First-principles data

r2SCAN predicts that Pd9PtSb2 (space group P4/mmm) has an Im ε$_{inter}$ at ħω = 3 eV of 12 and an Im ε$_{inter}$ at ħω = 5 eV of 5.9. r2SCAN gives Sc$_6$As$_5$Te (space group #12) an Im ε$_{inter}$ at ħω = 3 eV of 12 and an Im ε$_{inter}$ at ħω = 5 eV of 8.5. r2SCAN predicts that TiCu$_2$Si$_2$ (space group #139) has an Im ε$_{inter}$ at ħω = 0.5 eV of 63, an Im ε$_{inter}$ at ħω = 0.75 eV of 43, an Im ε$_{inter}$ at ħω = 1 eV of 37, an Im ε$_{inter}$ at ħω = 1.25 eV of 31, an Im ε$_{inter}$ at ħω = 1.5 eV of 28 and an Im ε$_{inter}$ at ħω = 2 eV of 24. r2SCAN gives TiTa$_5$Ir$_2$ (space group #115) an Im ε$_{inter}$ at ħω = 3 eV of 17 and an Im ε$_{inter}$ at ħω = 5 eV of 10. r2SCAN predicts that SrAg$_2$AlSi (space group #44) has an Im ε$_{inter}$ at ħω = 3 eV of 14 and an Im ε$_{inter}$ at ħω = 5 eV of 5.5. r2SCAN predicts that Hf$_3$CAs (space group #63) has an Im ε$_{inter}$ at ħω = 0.5 eV of 34, an Im ε$_{inter}$ at ħω = 0.75 eV of 31, an Im ε$_{inter}$ at ħω = 1 eV of 31, an Im ε$_{inter}$ at ħω = 1.25 eV of 26, an Im ε$_{inter}$ at ħω = 1.5 eV of 25 and an Im ε$_{inter}$ at ħω = 2 eV of 19. r2SCAN predicts that CaFe2Si2B (space group P4/mmm) has an Im ε$_{inter}$ at ħω = 0.5 eV of 33, an Im ε$_{inter}$ at ħω = 0.75 eV of 34, an Im ε$_{inter}$ at ħω = 1 eV of 25, an Im ε$_{inter}$ at ħω = 1.25 eV of 21, an Im ε$_{inter}$ at ħω = 1.5 eV of 18 and an Im ε$_{inter}$ at ħω = 2 eV of 12. r2SCAN gives VFeCu (space group Cmcm) an Im ε$_{inter}$ at ħω = 0.5 eV of 51, an Im ε$_{inter}$ at ħω = 0.75 eV of 44, an Im ε$_{inter}$ at ħω = 1 eV of 33, an Im ε$_{inter}$ at ħω = 1.25 eV of 30, an Im ε$_{inter}$ at ħω = 1.5 eV of 26 and an Im ε$_{inter}$ at ħω = 2 eV of 20.